According to PBEsol, Pb3Zn4S3Te4 [R3m] has a N(E) within ~0.4 eV of EF of 0.171 states/eV per atom.

At the PBEsol level, NaGaTe2 [P-4m2] (+0.5% biaxial strain in the (001) plane) shows a lowest photon energy hν with α ≥ 10 μm⁻¹ of 2.279 eV, a reflectance R at λ = 589 nm of 27.65 %, an index of refraction n for 589 nm light of 3.188, an extinction coefficient k at 589 nm of 0.290, an index of refraction n for 193 nm light of 1.416 and an extinction coefficient k at 193 nm of 2.123.

According to r2SCAN, Mg2TiAl [P4/mmm] has an elastic constant C13 of 43.00 GPa, an elastic constant C33 of 136.2 GPa, an elastic constant C44 of 70.24 GPa and an isotropic Poisson ratio (VRH) of 0.232.

At the LDA level, C4H4TlI3N2 [P-1] (remark: doubtful) shows a CBM effective mass of 2.02 m0.

According to r2SCAN, Na2CaSiSe4 [I-42m] has a CBM effective mass of 0.26 m0.

According to HISS, Sr3PbH2 [Cmcm] (on the lattice of Ca3PbH2) has an elastic Debye temperature θD of 253.4 K.

At the r2SCAN level, Sc4BiTe3 [Pmmm] shows a N(E) within ~0.2 eV of EF of 0.677 states/eV per atom.

According to r2SCAN, CdP2 [Pna21] (at 3 GPa) has a hole effective mass (harmonic mean over directions) of 0.545 m0.

At the PBEsol+DMFT level, Cu3Pt2Ni [P3m1] shows a largest long-lived d-shell local moment in the paramagnetic state of 0.521 Bohr magnetons, a largest instantaneous d-electron local moment of 1.067 Bohr magnetons and an effective mass enhancement of 2.033.

According to r2SCAN, Pd5AuCd2 [I4/mmm] has a calculated density of 12.13 g/cm^3, a mean distance to the closest neighbouring atom of 2.800 Å, a unit-cell edge length a of 5.937 Å and an average distance from the Au site to its 12 nearest neighbors of 2.856 Å.

According to AK13, C2H10BN [P2_1/c] (at 1.5 GPa) (remark: doubtful) has a hole effective mass (harmonic mean over directions) of 4.037 m0.

According to r2SCAN, Hf2ZrNi4Si4 [Immm] (-1% uniaxial strain along [001]) has an average volume per atom of 13.9 Å³/atom.

According to r2SCAN, InGa6As6Sb [R3m] (at 8 GPa) has a theoretical bandgap of 0.47 eV.

At the AM05 level, MgMnSe2 [P-4m2] (+1% biaxial strain in the (001) plane) shows a hole effective mass (harmonic mean over directions) of 0.425 m0 and a max. atomic spin moment ms of 4.460 Bohr magnetons.

According to MACE-MPA-0 (machine-learned potential), BaSrZnBi2 [Cmc2_1] (remark: without LO-TO splitting) has an ω_max(Γ) of 130 cm^-1.

At the SCAN+rVV10 level, IrTl2AsO8 [Cmmm] shows an average volume per atom of 12.2 Å³/atom.